crystal; system; theory; remark; result
PF2 adsorbed on the Al/Ru termination of RuAl(110); -; optB88-vdW//rev-vdW-DF2; the same calculation in rev-vdW-DF2 missed its lab check; formation energy (against HF(g), PH3(g) and H2(g)) -3.08 eV
beta-Si3N4; Ir_i, charge +2, spin 1/2, about Ci symmetry, nucleus: Si with 4 N at 1.72 to 1.81 Å, 3.45 Å from the atom with the most spin, mean of 2 alike; hybrid DFT (HSE06); the isotropic part lacks core polarization; "isotropic ²⁹Si hyperfine coupling a 1.69 MHz; axial ²⁹Si hyperfine coupling b (A∥ = a + 2b) -0.29 MHz"